{"compound": "supported Ru_3 cluster on bare GaN(10-10)", "system": "not reacted with the substrate", "method": "rev-vdW-DF2", "remark": "the same calculation in r2SCAN+rVV10 missed its lab check; the flat form isn't level", "energy of the heaped or upright form less the flat-lying form [eV]": 0.59}
{"compound": "Mn_6 on clean distorted-cubic TaN(100)", "system": "not reacted with the substrate", "method": "r2SCAN+rVV10", "remark": "this method missed its lab check; a larger cell may hold a lower, longer shape; rests on an intact structure that is metastable against reacting with the surface; the slab's magnetism may be an artefact; a soft, vacancy-free slab, unlike the real crystal", "energy of the heaped or upright form less the flat-lying form [eV]": 0.58}
{"compound": "Ru_6 on single-layer WSe2", "system": "not reacted with the substrate", "method": "HSE06+D3(BJ)//r2SCAN+rVV10", "remark": "the same calculation in r2SCAN+rVV10 missed its lab check; the program warned about an electronic state; its magnetic state differs between methods", "energy of the heaped or upright form less the flat-lying form [eV]": -2.18}
{"compound": "Cu5 adsorbed on NH2-terminated α-cristobalite SiO2(101) with 4.9 groups per nm²", "system": "not reacted with the substrate", "method": "rev-vdW-DF2", "remark": "the same calculation in r2SCAN+rVV10 missed its lab check; may include a change of the surface itself; the surface is metastable, as it has a lower form; the flat form isn't level", "energy of the heaped or upright form less the flat-lying form [eV]": -0.23}
{"compound": "cluster of 5 Ag atoms on Cu(100)", "system": "not reacted with the substrate", "method": "RPBE", "remark": "the same calculation in r2SCAN+rVV10 missed its lab check; a larger cell may hold a lower, longer shape", "energy of the heaped or upright form less the flat-lying form [eV]": 0.47}
{"compound": "Rh_4/graphene", "system": "not reacted with the substrate", "method": "r2SCAN+rVV10 in VASP", "remark": "this method missed its lab check", "energy of the heaped or upright form less the flat-lying form [eV]": -0.73}
{"compound": "cluster of 2 Rh atoms on a 1L h-BN sheet", "system": "not reacted with the substrate", "method": "rev-vdW-DF2", "remark": "the same calculation in r2SCAN+rVV10 missed its lab check", "energy of the heaped or upright form less the flat-lying form [eV]": 0.46}
{"compound": "a 3-atom Ir cluster on bare IrO2(110)", "system": "unreacted with the surface", "method": "r2SCAN+rVV10", "remark": "this method missed its lab check; the thin slab distorts", "energy of the heaped or upright form less the flat-lying form [eV]": 0.43}
{"compound": "adsorbed Ir cluster of size n = 4 on an isolated MoS2 monolayer with a 1/16 fraction of S vacancies in its top S plane", "system": "not reacted with the substrate", "method": "r2SCAN+rVV10", "remark": "this method missed its lab check", "energy of the heaped or upright form less the flat-lying form [eV]": -1.66}
{"compound": "a 5-atom Sn cluster on W(110)", "system": "unreacted with the surface", "method": "RPBE", "remark": "the same calculation in r2SCAN+rVV10 missed its lab check", "energy of the heaped or upright form less the flat-lying form [eV]": 1.20}
{"compound": "Ir_4 on clean β-Si3N4(0001)", "system": "not reacted with the substrate", "method": "r2SCAN+rVV10", "remark": "this method missed its lab check; its magnetic state differs between methods; the surface is metastable, as it has a lower form", "energy of the heaped or upright form less the flat-lying form [eV]": 0.01}
{"compound": "Au_4 cluster on hydroxylated α-Al2O3(0001) with 15.3 bridging OH groups per nm²", "system": "not reacted with the substrate", "method": "r2SCAN+rVV10", "remark": "this method missed its lab check; the flat form may be barely stable, or a saddle; the flat form isn't level", "energy of the heaped or upright form less the flat-lying form [eV]": -1.10}
{"compound": "cluster of 4 Al atoms on Ru(0001)", "system": "not reacted with the substrate", "method": "r2SCAN+rVV10", "remark": "this method missed its lab check; a larger cell may hold a lower, longer shape; the program warned about an electronic state", "energy of the heaped or upright form less the flat-lying form [eV]": 1.71}
{"compound": "a 2-atom Ir cluster on TiN(111), with a full layer of O in the places of the next N", "system": "unreacted with the surface", "method": "PBEsol", "remark": "the same calculation in r2SCAN+rVV10 missed its lab check; rests on an intact structure that is metastable against reacting with the surface; an idealized termination", "energy of the heaped or upright form less the flat-lying form [eV]": 0.58}
{"compound": "a 5-atom Ir cluster on bare TaC(100)", "system": "unreacted with the surface", "method": "PBEsol", "remark": "the same calculation in r2SCAN+rVV10 missed its lab check; a larger cell may hold a lower, longer shape", "energy of the heaped or upright form less the flat-lying form [eV]": -0.46}
{"compound": "cluster of 2 Al atoms on Si(111) with each top Si atom bonded to one CH3", "system": "not reacted with the substrate", "method": "HSE06+D3(BJ)//r2SCAN+rVV10", "remark": "the same calculation in r2SCAN+rVV10 missed its lab check", "energy of the heaped or upright form less the flat-lying form [eV]": 0.30}
{"compound": "a 4-atom Ag cluster on monolayer WS2", "system": "unreacted with the surface", "method": "RPA@PBEsol//r2SCAN+rVV10", "remark": "not checked against measurements; its convergence wasn't tested", "energy of the heaped or upright form less the flat-lying form [eV]": -0.14}
{"compound": "cluster of 6 Co atoms on Ir(111)", "system": "not reacted with the substrate", "method": "RPBE", "remark": "the same calculation in r2SCAN+rVV10 missed its lab check; a larger cell may hold a lower, longer shape", "energy of the heaped or upright form less the flat-lying form [eV]": 0.68}
{"compound": "supported Cu_3 cluster on bare MgO(100)", "system": "not reacted with the substrate", "method": "r2SCAN+rVV10", "remark": "this method missed its lab check; the flat form isn't level", "energy of the heaped or upright form less the flat-lying form [eV]": -0.25}
{"compound": "supported Au_2 cluster on bare AlN(10-10)", "system": "not reacted with the substrate", "method": "rev-vdW-DF2", "remark": "the same calculation in r2SCAN+rVV10 missed its lab check", "energy of the heaped or upright form less the flat-lying form [eV]": 0.83}
{"compound": "Ru4 cluster adsorbed on clean alpha-MoO3(010)", "system": "not reacted with the substrate", "method": "rev-vdW-DF2", "remark": "the same calculation in r2SCAN+rVV10 missed its lab check; an atom lies within the surface", "energy of the heaped or upright form less the flat-lying form [eV]": 1.21}
{"compound": "Zn3 cluster adsorbed on the clean (-111) surface of monoclinic HfO2", "system": "not reacted with the substrate", "method": "rev-vdW-DF2", "remark": "the same calculation in r2SCAN+rVV10 missed its lab check", "energy of the heaped or upright form less the flat-lying form [eV]": 0.24}
{"compound": "Ir_6 cluster on the clean wurtzite ZnO(10-10) surface", "system": "not reacted with the substrate", "method": "PBEsol", "remark": "the same calculation in r2SCAN+rVV10 missed its lab check; a larger cell may hold a lower, longer shape; rests on an intact structure that is metastable against reacting with the surface; the flat form isn't level", "energy of the heaped or upright form less the flat-lying form [eV]": -0.18}
{"compound": "Mo_5/1T-HfS2 (monolayer)", "system": "not reacted with the substrate", "method": "rev-vdW-DF2", "remark": "the same calculation in r2SCAN+rVV10 missed its lab check; rests on an intact structure that is metastable against reacting with the surface; the flat form isn't level", "energy of the heaped or upright form less the flat-lying form [eV]": -0.20}
{"compound": "Cu6 cluster adsorbed on the clean (-111) surface of monoclinic ZrO2", "system": "not reacted with the substrate", "method": "r2SCAN+rVV10", "remark": "this method missed its lab check", "energy of the heaped or upright form less the flat-lying form [eV]": 0.52}
{"compound": "supported Cu_2 cluster on bare RuO2(110)", "system": "not reacted with the substrate", "method": "PBEsol", "remark": "the same calculation in r2SCAN+rVV10 missed its lab check; the slab's magnetism may be an artefact", "energy of the heaped or upright form less the flat-lying form [eV]": 2.12}